formula & space group & system & theory & calculated E$_{gap}$ [eV] \\
\hline
CoSi$_2$ (cobalt disilicide) & I4/mcm & under 4.5 GPa pressure & GGA-PBEsol & 0.00 \\
intermetallic Ta$_3$Tl & P4/mmm & under 4.5 GPa pressure & HSE06 hybrid DFT & 0.00 \\
intermetallic W$_4$Ti$_3$ & R3m & - & r2SCAN meta-GGA & 0.00 \\
Al$_3$AsSb$_2$ & P3m1 & - & DD-PBE0 & 0.82 \\
Mg5CdZn4Sn2 & I4/mmm & +0.8% biaxial strain in the (001) plane & HSE06 hybrid DFT & 0.00 \\
Cd$_3$Zn$_2$Se$_2$S$_2$Te & Imm2 & - & r2SCAN meta-GGA & 0.94 \\
GeSi2C3 & Cm & - & DFT-LDA & 0.34 \\
Au$_2$Ni$_2$AsP & P4mm & - & AM05 & 0.00 \\
Li$_2$AlH$_5$ (lithium aluminum hydride) & P4/mmm & - & PBEsol+D3(BJ) & 0.82 \\
intermetallic HfTaCu & P4/nmm & - & HSE12 & 0.00 \\
C$_2$MgN$_2$S$_2$ & P2$_1$/c & - & HSE12s & 4.43 \\
Ba$_2$ScAsO$_6$ & Fm-3m & - & SCAN & 3.29 \\